Simulation summary

crystal & symmetry & case & theory & result \\
\hline
Zr₂RhP (zirconium rhodium phosphide) & Amm2 & - & HSE06 hybrid DFT & enthalpy of formation -1.2 eV per atom \\
Ti₆HfNb₂In₃ intermetallic & Cmmm & - & DFT (PBEsol) & DOS within ~0.4 eV of EF 1.182 states/eV per atom \\
Rh3Sb & P63/mmc & - & r2SCAN meta-GGA & unit cell dimension a 5.610 Å; c lattice constant 4.446 Å; D_calc 11.80 g/cm³; average distance from each atom to its closest neighbor 2.742 Å \\
4H-germanium & - & +1.2% (112̄0) biaxial strain & DFT (PBEsol) & frequency of the lowest Γ-point optical mode (negative values denote imaginary frequencies) 47.13 1/cm \\
MgAgNiAl intermetallic & F4̄3m & - & LAK & atomic volume 15 Å³/atom \\
ordered ZnS₀.₅Se₀.₂₅Te₀.₂₅ & Pm & ε_[100] = -1.6%, uniaxial & r2SCAN+D3(BJ) & calculated smallest direct gap 1.524 eV \\
Ba8Ni3Pt & R-3m & - & r2SCAN+rVV10 & DOS within ~0.4 eV of EF 0.637 states/eV per atom; enthalpy of mixing ΔH_mix from the R3̄m end members Ba₂Pt and Ba₂Ni 2.823 meV atom⁻¹ \\
ordered Cd₀.₇₅Zn₀.₂₅Te & Pm & - & HISS & atomic volume 33 Å³/atom \\
Zr₃Ti₃Ga₂P (zirconium titanium gallium phosphide) & P6̄2m & - & PET-OMat-S (machine-learned potential) & G_VRH 68.47 GPa; polycrystalline Young's modulus (Hill) 172.6 GPa; c11 207.8 GPa; c12 66.82 GPa; c13 91.45 GPa; c33 166.9 GPa \\
ordered Ba₀.₅Sr₀.₅Al₁.₅Ga₀.₅O₄ & P3 & - & DFT (PBEsol) & relative permittivity εr (electronic contribution, averaged over directions) 3.239; static refractive index n(0) averaged over directions 1.800; optical birefringence (extraordinary minus ordinary) -0.041 \\
NbNiSn intermetallic & F4̄3m & P = 3 GPa & MACE-MPA-0 (machine-learned potential) & atomic volume 18 Å³/atom \\
La₂NiZn intermetallic & Amm2 & P = 4.5 GPa & r2SCAN meta-GGA & DOS within ~0.2 eV of EF 0.948 states/eV per atom; average electron speed at the Fermi level 2.629 10⁵ m/s \\